hybrid DFT (HSE06) run on Ba2Pd4ZnIn3 in C222, neutral Pd-on-In antisite (4-fold site), 30-atom cell, from the pure elements (remark: doubtful: it includes the strain energy of another functional's geometry) finished: formation enthalpy = 0.35 eV
DFT (r2SCAN) run on In₃Al₅N₆P₂ in P3m1, Zn_Al (site 2 of 5), on 1 of 15 sublattice sites finished: unit-cell edge length a = 3.422 Å, c-axis length = 22.95 Å, avg. dopant–NN distance = 1.974 Å, volume change per atom = -0.475 %
PET-OMAD-S (machine-learned potential) run on ScPd₆Ga₂ in C2/m finished: V/N = 15.0 Å³ per atom
DFT-PBEsol run on CsCu3O2 in P-3m1, Mn substituting for Cu, 1 in 18 finished: calculated largest energy gap near the Fermi level = 0.430 eV, calculated E_LUMO − E_HOMO = 0.430 eV
hybrid DFT (HSE06) run on BaCa₄Zn in P4/mmm, (110) facet, 8.1 Å thick (remark: doubtful: it includes the strain energy of another functional's geometry) finished: γ_surf = 0.40 J m-2
SevenNet-0 (machine-learned potential) run on Mg4SnSeS2Te2 in Pm finished: V/N = 23.3 Å³ per atom
hybrid DFT (HSE06) run on NbMoAs₂ in Pc finished: V/N = 16.5 Å³ per atom
DFT (r2SCAN) run on YFeC in P4₂/mmc, La_Y, on 1 of 8 sublattice sites finished: unit-cell edge length a = 3.691 Å, c-axis length = 7.072 Å, doped-site bond distance d_avg, averaged over the 4 nearest neighbours = 2.622 Å, volume change per atom = 2.149 %
rSCAN run on SrS₃ (strontium trisulfide) in Aea2, (100) facet, 16.9 Å thick finished: ionization energy = 4.66 eV
DFT-PBEsol run on Pb₂CdSTe₂ in P3̄m1, (112̄0) facet, 13.0 Å thick (remark: doubtful: the cells may differ in a second way, such as a distortion that only some of them made, so their differences needn't come from the stated change) finished: electron affinity χ = 4.06 eV
DFT (r2SCAN) run on Mg3Zn8Al in R3m finished: mean density of states in a window of roughly ±0.4 eV centred on EF = 0.277 states/eV per atom
DFT (r2SCAN) run on BaSr₂Fe₂O₆ in I4/mmm, (101) facet, 7.6 Å thick (remark: not the ground state) finished: calculated Eg = 0.53 eV
DFT (LDA) run on D022 tantalum trialuminide, Zr_Ta, on 1 of 9 sublattice sites finished: mean density of states in a window of roughly ±0.4 eV centred on EF = 0.206 states/eV per atom
r2SCAN+D3(BJ) run on W2SeTe3 in Pm, sheet, 4 layers (remark: doubtful) finished: workfunction = 4.44 eV
DFT-PBEsol run on CrFe₂Al in P4/mmm, (110) facet, 5.9 Å thick (remark: doubtful) finished: γ_surf = 2.75 J m-2
hybrid DFT (HSE06) run on Sr2Zn3As2O2 in I4/mmm, (100) surface, 6.1 Å film finished: ionization energy = 4.21 eV
HISS run on CoAlCl6, Rh substituting for Co in a sheet, 1 in 4 finished: ionization energy = 8.98 eV
PBEsol+DMFT run on Ti₂TaNi₂Al₅ in P4/mbm finished: maximum long-time d-shell magnetic moment in the paramagnetic phase = 0.172 Bohr magnetons, largest instantaneous d-shell magnetic moment = 1.629 Bohr magnetons, m*/m_band = 1.149
DFT-PBEsol run on Cu2CdSiS4 in Pmn21, Fe substituting for Si, 1 in 4 finished: calculated E_LUMO − E_HOMO = 0.000 eV
DFT (r2SCAN) run on Pd₁₁Au₄In₉ in Cmmm, neutral Auᵢ, 48-atom host supercell finished: mean density of states in a window of roughly ±0.4 eV centred on EF = 0.320 states/eV per atom
SOGGA run on LaVOSe₂ in C2/m, Sn_V (12-fold site), on 1 of 6 sublattice sites finished: mean density of states in a window of roughly ±0.4 eV centred on EF = 0.500 states/eV per atom, DOS spin polarization near EF = 81.78 %, net μ_spin per cell = 10.79 Bohr magnetons, highest spin magnetic moment among all atomic sites = 2.021 Bohr magnetons
DFT (r2SCAN) run on LaScLu₂S₆ in Pmn2₁ (remark: doubtful) finished: effective mass of electrons = 2.26 m_e
DFT-PBEsol run on Ag₂Ga₂SSe₃ in C2, (100) facet, 16.3 Å thick finished: γ_surf = 0.66 J m-2
hybrid DFT (HSE06) run on Mg₅HfAg₄ in P4/mmm, (110) facet, 8.9 Å thick finished: workfunction = 3.88 eV
MACE-MPA-0 (machine-learned potential) run on ScAuOSe in P2₁, neutral V_Au (2-fold site), 32-atom supercell, referenced to the pure elements (remark: doubtful) finished: formation enthalpy = 0.23 eV
rSCAN run on HfTiNi₂Si₂ in P4̄m2 finished: calculated Eg = 0.87 eV
HISS run on TiMoSi in Pnma, (001) facet, 12.0 Å thick finished: mean density of states in a window of roughly ±0.2 eV centred on EF = 0.496 states/eV per atom
PET-OMAD-S (machine-learned potential) run on Ba₂Sr₃Pd in Immm, (100) facet, 11.0 Å thick finished: γ_surf = 0.38 J m-2
hybrid DFT (HSE06) run on SnZnSSe in P3m1 (remark: doubtful: it includes the strain energy of another functional's geometry) finished: heat of formation = -0.54 eV atom⁻¹
hybrid DFT (HSE06) run on LaAu₂Zn₂ in I4/mmm, (100) facet, 6.1 Å thick finished: mean density of states in a window of roughly ±0.2 eV centred on EF = 0.530 states/eV per atom
DFT-PBEsol run on NaBiHf₂O₆ in C2/m, vanadium substitutional on hafnium, on 1 of 6 sublattice sites finished: net μ_spin per cell = 1 Bohr magnetons
DFT (r2SCAN) run on TaCu₃ in P4/mmm, Ni_Cu (13-fold site), on 1 of 24 sublattice sites finished: mean density of states in a window of roughly ±0.4 eV centred on EF = 0.567 states/eV per atom